| crystal | space group | case | method | remark | result |
|---|---|---|---|---|---|
| SiCl3 adsorbed on Si-terminated tetragonal MoSi2(112) precovered with 3.2 CH per nm² | - | slab cell with a surface area of 1.24 nm² | rev-vdW-DF2 | - | shortest bond from adsorbate Si to surface Si 2.35 Å; longest Cl-Si bond length within the adsorbate 2.08 Å |
| the reaction CH3CH(CH3)NCCHNC(CH)CH3* → CH3CH(CH3)NCCHNC(C)CH3* + H* on Al/Co-terminated CoAl(110) | - | - | rev-vdW-DF2 | not checked against measurements; the program warned about an electronic state | reaction energy (each species adsorbed separately) -0.05 eV |
| H2O2-induced oxidation in water of the Ga–As linkage in a Ga(OH)2(H2O)–AsH2 cluster representing GaAs | - | 2 extra explicit H2O, [etchant] = 1 M, multistep oxidation pathway | ωB97M-V/SMD//B3LYP-D4 | this method missed its lab check; includes the metal's uptake of water; the metal may hold too few waters | electronic energy of the reactant complex relative to the separated reactants -67.0 kJ/mol; electronic energy of the intermediate relative to the separated reactants (with the bond whole and no new group other than water on the metal after the oxidant has split) -341.9 kJ/mol; electronic energy of the second transition state relative to the separated reactants (Ga-O forms and Ga-As breaks) -324.2 kJ/mol; electronic energy of the product complex relative to the separated reactants -373.8 kJ/mol |
| gas-phase dissociative electron attachment e⁻ + W(SiMe3)F5 → W(SiMe3)F4 + F⁻ | - | - | r²SCAN-D4//ωB97X-D3(BJ) | not checked against measurements | thermochemical threshold energy at 0 K 1.29 eV |
| NH3* on Mo(110) | - | - | r²SCAN+rVV10//rev-vdW-DF2 | the same calculation in rev-vdW-DF2 missed its lab check on binding energies | harmonic free energy of adsorption at 10 Pa (200 °C) -0.09 eV; harmonic free energy of adsorption at 10 Pa (300 °C) 0.13 eV; harmonic free energy of adsorption at 10 Pa (400 °C) 0.34 eV |
| La2Ru3Ge5 | Ibam | r2SCAN structure, axes c < a < b | r²SCAN + Boltzmann transport with a constant relaxation time | this method missed its lab check on Hall coefficients for a constant mean free path; so anisotropic that a polycrystal's value can lie far from the mean | ordinary weak-field Hall coefficient at 295 K (negative if electron-like) (field along a) 11.9 ×10⁻¹⁰ m³/C; ordinary weak-field Hall coefficient at 295 K (negative if electron-like) (field along b) 44.4 ×10⁻¹⁰ m³/C; ordinary weak-field Hall coefficient at 295 K (negative if electron-like) (field along c) -1.62 ×10⁻¹⁰ m³/C; ordinary weak-field Hall coefficient at 295 K (negative if electron-like) (averaged over directions) 18.2 ×10⁻¹⁰ m³/C |
| c-Si | - | Au_Si–C_Si complex, charge -1, spin 1, about C3v symmetry, nucleus: Si with 4 Si at 2.36 Å, 6.22 Å from the atom with the most spin, mean of 3 alike | DD-PBE0 on HSE06 geometries | - | net spin on the atom (in its Voronoi cell) 0.018 electrons |
| InGaZnO4 (amorphous) | - | O atom (bonded to 2 In, 1 Ga and 1 Zn; 3.64 Å from the defect) at interstitial H (charge -1; as a hydroxyl; nearest metals Zn at 2.5 Å, Zn at 2.6 Å, In at 2.6 Å, In at 2.8 Å and Ga at 2.9 Å) | HSE06 on r²SCAN geometries | such values missed their lab check; a learned potential made the glass; metals trap two of the electrons, and in HSE06 such forms are almost never as stable as charge +1; includes a lasting rearrangement of the glass | quadrupole coupling C_Q of ¹⁷O -3.40 MHz |
| an adatom of Hf on free-standing monolayer 1T-SnS2 | - | - | HSE06 | a charge is only barely stable | highest stable charge 2 e; lowest stable charge -2 e |
| a-Ga2O3 with interstitial O | - | at a site where it relaxes in charge state 0 to a peroxide ion, with O–Ga bonds of 1.95 and 2.10 Å on one O and 1.93 and 2.01 Å on the other | HSE06 | a learned potential made the glass; not checked against measurements, and a related check on crystals missed; a single hole may be bound too weakly; one site in one model | transition level below conduction band (0/-1) 1.61 eV; transition level below conduction band (-1/-2) 1.60 eV; transition level above valence band (0/-1) 2.02 eV; transition level above valence band (-1/-2) 2.03 eV |
| ordered Hf0.5Zr0.5O2 | Pc | Si_Hf center, polar orthorhombic phase, Hf and Zr in alternate (001) planes, charge 0, C1 symmetry, atom: the defect's Si, with 4 O and 1 Zr as neighbours | r²SCAN | the structure may be metastable in r2SCAN | on-site force constant (stiffest axis, with all other atoms held) 53.4 eV/Å²; on-site force constant (middle axis, with all other atoms held) 44.4 eV/Å²; on-site force constant (softest axis, with all other atoms held) 26.9 eV/Å² |
| a-SiO2 with a surface OH coverage of 4.1 per nm² | - | reaction Ru(tmm)(CO)3 → Ru(tmm)(CO)2* + CO (Ru(tmm)(CO)3 = tricarbonyl(trimethylenemethane)ruthenium), in-plane cell area 1.45 nm² | optB88-vdW//r²SCAN+rVV10 | r2SCAN+rVV10 missed its lab check on barriers; one patch of a glass that a learned potential made; the saddle may be that of another motion; the slab has a lower form | transition-state energy (relative to the separated reactants) 0.71 eV |
| amorphous indium gallium zinc oxide with an atomic ratio of In:Ga:Zn = 4:1:1 | - | In atom (neighbours O at 2.12, 2.15, 2.17, 2.26 and 2.30 Å; nearest metal Ga at 3.23 Å; 1.9 Å from the defect) at an O vacancy holding one H (charge 0; as H on metal; the missing O was bonded to 3 In and 1 Zn; nearest metals In at 1.9 Å, Ga at 1.9 Å, In at 2.5 Å, In at 3.0 Å and Zn at 3.0 Å) | LAK on r²SCAN geometries | not checked against measurements; a learned potential made the glass; the structure isn't a minimum in HSE06; it may ionize in a larger cell; the isotropic part lacks core polarization; this form is never the stable one in HSE06 | isotropic ¹¹⁵In hyperfine coupling 1150 MHz; principal ¹¹⁵In hyperfine value (smallest in size) 1095 MHz; principal ¹¹⁵In hyperfine value (middle in size) 1100 MHz; principal ¹¹⁵In hyperfine value (largest in size) 1256 MHz |
| monoclinic ZrO2 | P21/c | N on O's site, charge 0, spin 1/2, on the O site with 3 Zr at a mean 2.09 Å, about C1 symmetry, nucleus: O with 3 Zr at 2.05 to 2.16 Å, 2.83 Å from the atom with the most spin | r²SCAN on HSE06 geometries | this charge is never the stable one | quadrupole coupling eQVzz/h of ¹⁷O -0.65 MHz; net spin on the atom (in its Voronoi cell) 0.034 electrons |
| SiCl2* on Ir(111) | - | - | detailed balance with unit sticking on optB88-vdW//rev-vdW-DF2 | the same calculation in rev-vdW-DF2 missed its lab check on binding energies | log10 of the desorption rate constant in s⁻¹ (200 °C) -18.4; log10 of the desorption rate constant in s⁻¹ (300 °C) -12.3; log10 of the desorption rate constant in s⁻¹ (400 °C) -7.9 |
| amorphous HfO2 with 6.7 OH per nm² | - | dichlorobis(cyclopentadienyl)hafnium adsorbed on a full inhibitor layer of (dimethylamino)trimethylsilane (bound by SiMe3(NMe2) + H* → SiC3H9* + C2H7N; 2.5 per nm²), less one molecule per cell,, 1.19 nm² cell | rev-vdW-DF2//r²SCAN+rVV10 | not checked against measurements; one patch of a glass that a learned potential made | molecular adsorption energy (negative if bound) -0.95 eV |
| a-Al2O3 with a surface OH coverage of 7.2 per nm² | - | HfCl4 adsorbed on a full inhibitor layer of bis(dimethylamino)dimethylsilane (bound by SiMe2(NMe2)2 + H* → SiC4H12N* + C2H7N; 1.8 per nm²), surface cell area 1.11 nm², p = 10 Pa | transition-state theory on r²SCAN+rVV10 | not checked against measurements; one patch of a glass that a learned potential made; the slab has a lower form; with estimated vibrations | log10 of the equilibrium fractional coverage by the intact molecule, ignoring reactions (250 °C) -1.4 |
| Al0.25Ga0.75N grown pseudomorphically on GaN(0001) | - | Al atom (bonded to 4 N at 1.89 to 1.91 Å; 3.4 Å from the defect's centre; 4.2 Å into the Al0.25Ga0.75N from the interface at the Ga face (0001) of GaN) at interstitial H (charge +1; 5.4 Å into the Al0.25Ga0.75N from the interface at the Ga face (0001) of GaN) in a stack | PBEsol ΔSCF on HSE06 geometries | atoms' shifts narrowly missed their lab check; one small model of the interface; the alloy is an ordered stand-in; the frozen core made Al's shifts 12% off in test molecules | core-level Al 2p binding-energy shift (relative to the mean line inside the Al0.25Ga0.75N without the defect) 0.37 eV; initial-state part of the Al 2p shift (relative to the mean line inside the Al0.25Ga0.75N without the defect) 0.37 eV; final-state (screening) part of the Al 2p shift (relative to the mean line inside the Al0.25Ga0.75N without the defect) 0.00 eV |
| amorphous indium gallium zinc oxide with an atomic ratio of In:Ga:Zn = 2:1:2 | - | Zn atom (bonded to 4 O; 3.89 Å from the defect) at an O vacancy (charge 0; the missing O was bonded to 3 In; nearest metals In at 1.8 Å, In at 1.9 Å, In at 2.5 Å, In at 3.2 Å and Zn at 3.5 Å) | LAK on r²SCAN geometries | such values missed their lab check; a learned potential made the glass | quadrupole coupling C_Q of ⁶⁷Zn 25.4 MHz |
| gaseous Co(SiH3)(CO)4 | - | - | ωB97M-V//PBE0-D3(BJ) | - | ground-state spin multiplicity 1 |
| ligand exchange [Hg(H2O)6]²⁺ + C6H4N3⁻ ⇄ [Hg(C6H5N3)(OH)(H2O)2]⁺ + 3 H2O in aqueous medium | - | ligand, in any protonation state: benzotriazole | DLPNO-CCSD(T)/CBS//B3LYP-D4 plus ωB97M-V/SMD solvation with no outer waters | the same calculation in ωB97M-V/SMD missed its lab check; the method's mean absolute error on like measurements is 9.5 log units | log10 of the binding constant at 25 °C 21.7 |
| a regular Si-Si bond near the interface of Si4O5N2 on Si(001) | - | 0.1 Å into the amorphous Si4O5N2 from interface 2, total charge 0, reaction: among the atoms of Si-Si + H2O, a step that breaks Si-Si and O-H and forms Si-H, Si-O and Si-H | r²SCAN | one path at one site in one model; a more direct path may be much lower; not checked against measurements | energy of the transition state relative to the neutral site alone and H2O in the gas 2.15 eV |
| short-circuited Pt(111)/Hf0.5Zr0.5O2(111)/Pt(111) capacitor with the film in the ferroelectric Pca2_1 phase | - | 4 cation planes thick, ordered alloy, fcc Pt strained to fit the film, abrupt single-domain model, polarization counted from cubic fluorite, at the interface that the polarization points toward | r²SCAN+rVV10 | not checked against measurements; an electrode reconstructed | areal density of contacts from the film's Zr to the electrode's Pt 13.3 per nm²; shortest length of contacts from the film's Zr to the electrode's Pt 2.92 Å; mean length of contacts from the film's Zr to the electrode's Pt 3.25 Å |
| gas-phase ligand exchange SiHCl3 + Al(N(CH3)2)3 → SiCl3N(CH3)2 + AlH(N(CH3)2)2 | - | - | ωB97M-V//ωB97X-D3(BJ) | not checked against measurements | reaction enthalpy at 298 K -1.4 kJ/mol; Gibbs energy of reaction at 100 °C and 1 bar -10.7 kJ/mol; Gibbs energy of reaction at 200 °C and 1 bar -13.1 kJ/mol; Gibbs energy of reaction at 300 °C and 1 bar -15.6 kJ/mol; Gibbs energy of reaction at 400 °C and 1 bar -18.0 kJ/mol |